Q: What does harmonic transition-state theory on r²SCAN+rVV10//rev-vdW-DF2 give for the reaction Al(CH3)3I* → Al(CH3)2I* + CH3* on Cu(111) (remark: the same calculation in rev-vdW-DF2 missed its lab check on barriers)?
A: The lg(k_rev/s⁻¹) at 300 °C, site-normalised, unit coverages is 1.3.

Q: What does RPBE//rev-vdW-DF2 give for adsorbed MoCl4 on Mo(110) with preadsorbed NH at 7.1 per nm² (slab cell with a surface area of 1.12 nm²) (remark: the same calculation in rev-vdW-DF2 missed its lab check on clean surfaces; the layer rearranges into a higher form than its reference, and a lower one may exist; it may split as it lands; an adsorbed state may be short-lived; the layer has a lower arrangement that the search missed; the search may have missed a lower arrangement of the layer)?
A: The change in E_ads with respect to the pristine surface (positive = less strongly bound) is 1.05 eV.

Q: What does transition-state theory on PBE0-D3(BJ) give for the gas-phase reaction BCl2(NEt2) → BCl2(NHEt) + C2H4 (remark: not checked against measurements)?
A: The log10 k∞ (s⁻¹) at 200 °C is -23.1, the log10 k∞ (s⁻¹) at 300 °C is -16.6 and the log10 k∞ (s⁻¹) at 400 °C is -11.9.

Q: What does DFT (PBEsol) give for Fe (Im-3m) (under (112)[-1-11] shear, all other stress components relaxed)?
A: The interatomic distance of the Fe-Fe neighbours stretched most by the load at 0% strain in shear is 2.788 Å, the interatomic distance of the Fe-Fe neighbours stretched most by the load at 1.4% strain in shear is 2.810 Å, the interatomic distance of the Fe-Fe neighbours stretched most by the load at 3.5% strain in shear is 2.843 Å, the interatomic distance of the Fe-Fe neighbours stretched most by the load at 7% strain in shear is 2.901 Å, the interatomic distance of the Fe-Fe neighbours stretched most by the load at 10.5% strain in shear is 2.961 Å and the interatomic distance of the Fe-Fe neighbours stretched most by the load at 14% strain in shear is 3.025 Å.

Task: estimate the B2GP-PLYP-D3(BJ)//ωB97X-D3(BJ) result for the reaction Nb(SiH3)F4(g) + e⁻ → Nb(SiH3)F3(g) + F⁻(g) (remark: not checked against measurements).
Answer: thermochemical threshold at 0 K 1.90 eV

Q: What does ωB97M-V//PBE0-D3(BJ) give for the gas-phase reaction PtF6 → PtF5 + F (remark: not checked against measurements; spin-orbit coupling is treated only roughly)?
A: The molar reaction enthalpy at 298 K is 183.4 kJ/mol.

Q: What does RPBE//rev-vdW-DF2 give for the reaction Ta(NH3)F* → Ta(NH2)(HF)* on N-terminated ε-TaN(10-11)?
A: The E_a from the adsorbed reactant is 2.00 eV.

Task: estimate the PW6B95-D3(BJ)//ωB97X-D3(BJ) result for the product complex of the gas-phase reaction Si(CH3)3(OCH3) + Si(OH)(NH2)3 → Si(CH3)3(OSi(NH2)3) + CH3OH (singlet; second reactant: a molecular model of a silanol on nitride; surface modeled: silicon nitride) (remark: not checked against measurements).
Answer: ΔH_298 with respect to the isolated reactants -53.1 kJ/mol

Q: What does hybrid DFT (HSE06) give for interstitial H near the interfaces of the Si(110)/SiO2/HfO2 stack (2.7 Å into the amorphous SiO2 from interface 3, the second interface of SiO2 with HfO2, bonded to 1 O at charge +1, bonded to 1 Hf at charge -1) (remark: one site in one model)?
A: The integrated spin density in charge state 0 is 1 μ_B, the IAO charge of the H atom, charge state 0 is 0.01 e and the max. Hirshfeld spin per atom (H, q = 0) is 0.86 μ_B.

Task: estimate the PBEsol on HSE06 geometries result for Mg on Al's site next to a vacancy of Al in α-Al2O3 (R-3c) (charge -1, spin 1/2, about C1 symmetry, nucleus: Mg with 5 O at 1.90 to 2.07 Å, part of the defect, 3.74 Å from the atom with the most spin) (remark: the ground state is unsure).
Answer: ²⁵Mg nuclear quadrupole coupling constant 9.64 MHz and site spin magnetisation (Voronoi-cell integration) 0.000 electrons

Task: estimate the ωB97M-V//ωB97X-D3(BJ) result for the gas-phase dissociative ionization e⁻ + GeMeBr → GeMe⁺ + Br + 2 e⁻ (remark: not checked against measurements).
Answer: thermochemical threshold at 0 K 10.40 eV

Task: estimate the CCSD(T)//ωB97X-D3(BJ) result for the ligand-exchange pathway from RhF6 + AlCl3 to RhClF5 + AlCl2F in the gas phase (remark: not checked against measurements).
Answer: ΔH of reaction at 298 K -70.7 kJ/mol

Q: What does DFT (r2SCAN) give for interstitial Na at the coherent twin boundary on (111) in BAs (F-43m) (a rotation twin, charge +1) (remark: not checked against measurements)?
A: The minimum segregation energy over sites in the planar fault, for the side of the polar fault on which the defect has the lower energy, negative if bound to the fault is -0.699 eV.

Task: estimate the PBEsol ΔSCF on HSE06 geometries result for an O atom (bonded to 3 Al at 1.76 to 1.86 Å; 2.9 Å from the defect's centre; 1.3 Å into the amorphous Al2O3 from the interface at the N face (000-1) of Al0.25Ga0.75N) at an O vacancy (charge 0; 3.9 Å into the amorphous Al2O3 from the interface at the N face (000-1) of Al0.25Ga0.75N) in a stack of Al2O3/Al0.25Ga0.75N(0001) (remark: atoms' shifts narrowly missed their lab check; one small model of the interface; the glass has partly ordered).
Answer: O 1s XPS peak shift toward higher binding energy from the average position inside the amorphous Al2O3 before the defect is introduced 0.23 eV, O 1s initial-state shift with respect to the average binding energy in the interior of the amorphous Al2O3 without the defect 0.52 eV and O 1s binding energy shift arising from final-state effects, relative to the average line inside the amorphous Al2O3 in the absence of the defect -0.29 eV

Q: What does hybrid DFT (HSE06) give for the Ag_Hf defect in monoclinic HfO2 (net magnetization 1 μB (q = 0), 0 μB (q = -1)) (remark: one charge is never the lowest (negative U); such energies were too low in their lab check)?
A: The vertical PL energy, conduction band electron captured by the defect at q = 0 is 3.15 eV.

Task: estimate the DFT (r2SCAN) result for the asymmetric 50.1° grain boundary (2 -3 0)/(-2 8 -7) (Σ39) in CsCl-type RhAl.
Answer: largest-hole radius (distance to nearest atomic nucleus) 2.22 Å

Q: What does ωB97X-D3(BJ) give for gaseous NHBr2⁺ (doublet, cation of: dibromoamine)?
A: The zero point energy (ZPE) is 0.427 eV.

Q: What does harmonic transition-state theory on r²SCAN+rVV10//rev-vdW-DF2 give for the reaction Mo(NH3)F2* → Mo(NH2)(HF)F* on Mo/N-terminated β-Mo2N(001) (remark: the same calculation in rev-vdW-DF2 missed its lab check on barriers)?
A: The lg(k_fwd/s⁻¹) at 200 °C is 1.3, the lg(k_fwd/s⁻¹) at 300 °C is 3.2, the lg(k_fwd/s⁻¹) at 400 °C is 4.5 and the common logarithm of the rate constant of the back reaction in s⁻¹ at 300 °C is 11.4.

Q: What does r²SCAN with semicore states give for a Ga atom (bonded to 4 O at 1.82 to 1.86 Å) in low-density a-InGaZnO4 (ρ = 4.75 g/cm³) (pristine structure from quench run 2) (remark: such values missed their lab check; a learned potential made the glass)?
A: The quadrupole interaction constant C_Q of the ⁷¹Ga nucleus is -17.9 MHz.

Q: What does DFT (PBEsol) give for the solute element Si at the (0001)-oriented free surface of Ru (P63/mmc) (B ledge (close-packed, triangular-microfacet riser) in an alternating A/B step train on the (01-19) vicinal plane, not reconstructed, 10.5 Å mean terrace width, one Si for each 8.1 Å of ledge) (remark: not checked against measurements)?
A: The step-edge binding energy E_b (most favourable terrace site to most favourable step site, positive for attraction to the step) is 0.35 eV, the change in step line energy upon Si segregation from the terrace to the step edge is -43 meV/Å, the log10 enrichment factor of the preferred step site over the preferred terrace site from dilute-limit Boltzmann statistics at 25 °C is 5.9, the log10 enrichment factor of the preferred step site over the preferred terrace site from dilute-limit Boltzmann statistics at 200 °C is 3.7 and the log10 enrichment factor of the preferred step site over the preferred terrace site from dilute-limit Boltzmann statistics at 400 °C is 2.6.

Task: estimate the rev-vdW-DF2 on r²SCAN+rVV10 geometries result for one N2 molecule in Si28B6P4O75 model of BPSG with three B and two P for every 14 Si (most favorable site in one cell, center to nearest glass atom 3.06 Å before insertion, shortest contact after insertion 3.03 Å for N–O) (remark: not checked against measurements; the glass is a bond-switching model).
Answer: incorporation energy E_inc (free-gas reference, negative means bound) -0.22 eV

Task: estimate the r²SCAN ΔSCF on r²SCAN+rVV10 geometries result for a Si atom (bonded to 3 Cl and Si) of intact adsorbed Si2Cl6 on (0001) face of beta-Si3N4 bearing 6.0 NH2 and 6.0 NH species per square nanometre (adsorbed at a surface density of 0.67 × 10¹⁴ per cm²) (remark: not checked against measurements).
Answer: ΔBE(Si 2p3/2) vs. Si bonded to 3 Cl and Si in Si2Cl6(g) -2.53 eV, initial-state Si 2p3/2 CLS vs. Si with 3 Cl and one Si as nearest neighbors in Si2Cl6 vapor -1.58 eV and core-hole screening contribution to the Si 2p3/2 binding energy shift with respect to Si bound to 3 Cl and another Si in gaseous Si2Cl6 -0.95 eV

Q: What does DFT-LDA give for Y/Al co-doped SrTiO3 perovskite (2 Y replacing Sr and 2 Al replacing Ti per 8 f.u.) (space group P1, single quasi-random configuration, relaxed stress-free cell, referred to pseudocubic axes a ≤ b ≤ c) (remark: the same calculation in r2SCAN+rVV10 missed its lab check; the cell is polar, so this may be a frozen ferroelectric's response; omits the quantum motion that keeps real SrTiO3 non-polar)?
A: The soft phonon frequency for polarization along a is 140 cm⁻¹, the frequency of the soft mode polarized along b is 80 cm⁻¹, the soft-mode frequency (E ∥ c) is 140 cm⁻¹, the fraction of the a-axis ionic permittivity due to the soft mode is 0.10, the Δε_soft/ε_ion along b is 0.19 and the soft-mode dielectric strength normalised to the sum over all polar phonons (E ∥ c) is 0.09.

Task: estimate the HSE06 + one-dimensional multiphonon theory result for S on Si's site next to a vacancy of Si in diamond cubic Si (Fd-3m) (net spin 0 μB at charge 0 and 1 μB at charge -1) (remark: the spin is unsure; the carrier changes its orbital on the way; such values missed their lab check badly, and real capture can be far faster).
Answer: electron capture cross section by direct multiphonon emission at 300 K for the defect in charge state 0 3.6e-15 cm², electron capture cross section by direct multiphonon emission at 150 K for the defect in charge state 0 4.1e-15 cm², electron capture cross section by direct multiphonon emission at 450 K for the defect in charge state 0 2.9e-15 cm², nonradiative electron capture coefficient at 300 K, direct multiphonon emission, for a center initially in charge state 0 7.5e-08 cm³/s and apparent activation energy for thermally activated electron capture, from σ_n(T) near 300 K, capture at charge 0 -0.01 eV